Pd6InSn (Fm-3m) / r2SCAN / density ρ 11.32 g/cc / mean nearest-neighbor separation 2.828 Å / lattice parameter along the a axis 7.999 Å / average distance from the Pd site to its 12 nearest neighbors 2.828 Å